Calculated properties

Calculations on La migration by the vacancy mechanism in TaB2 (P6/mmm) (on Ta's site, paired with a vacancy of Ta) with r2SCAN yield a Bader charge on La at the saddle point of 1.20 e, a transition-state lanthanum magnetic moment of 0 Bohr magnetons, a defect relaxation volume in the saddle-point configuration of 17.6 Å3, a nearest lanthanum-boron distance at the transition state of 2.51 angstrom and a nearest lanthanum-tantalum distance at the transition state of 3.08 angstrom.

With r2SCAN, we obtain for Hf on La's site next to interstitial O in hexagonal La2O3 (P-3m1) (charge +1, on the O site with 6 La at 2.73 Å) a mean Bader charge per atom for 2 La atoms lying 3.1 Å from the defect center of 2.12 e, a Bader charge of one O atom 3.1 Å from the defect center of -1.36 e, a Bader charge of one La atom 3.4 Å from the defect center of 2.11 e, a Bader charge of one O atom 3.5 Å from the defect center of -1.36 e, a Bader charge of one O atom 3.6 Å from the defect center of -1.42 e and a Bader charge of one La atom 3.7 Å from the defect center of 2.11 e.

Calculations on La on the Al site in Ru$_{2}$Al$_{3}$ (I4/mmm) (lowest-energy inequivalent site) with r2SCAN yield a Bader charge on La of 0.92 e, a magnetic moment on the La atom of 0 Bohr magnetons, a relaxation volume of 17.2 Å3, a shortest La-Ru interatomic distance of 2.74 angstrom and a shortest La-Al interatomic distance of 2.93 angstrom.